antipolar o-ZrO$_{2}$ (Pbca) with 12.5% Gd cation substitution compensated by 3.12% vacancies on the O sublattice, ε$_{xx}$ = ε$_{yy}$ = -2% referred to the polar phase's (001) plane, this phase's own lowest-energy orientation, one SQS realization, Zr$_{28}$Gd$_{4}$O$_{62}$ by r2SCAN+rVV10 (remark: not checked against measurements) → energy difference ΔE w.r.t. the monoclinic (m) film -31.5 meV per formula unit
polar Pca2₁ phase of ZrO$_{2}$ with 12.5 cat.% Al and compensating vacancies on 3.12% of O sites, ε$_{xx}$ = ε$_{yy}$ = 0% referred to the polar phase's (001) plane, this phase's own lowest-energy orientation, one SQS realization, Zr$_{28}$Al$_{4}$O$_{62}$ by r2SCAN (remark: not checked against measurements; the best-oriented polar phase is strongly distorted) → energy difference ΔE w.r.t. the monoclinic (m) film 24.5 meV per formula unit
antipolar o-ZrO$_{2}$ (Pbca) with 6.25% Mg cation substitution compensated by 3.12% vacancies on the O sublattice, ε$_{xx}$ = ε$_{yy}$ = -2% referred to the polar phase's (001) plane, this phase's own lowest-energy orientation, one SQS realization, Zr$_{30}$Mg$_{2}$O$_{62}$ by r2SCAN+rVV10 (remark: not checked against measurements) → energy difference ΔE w.r.t. the monoclinic (m) film -13.0 meV per formula unit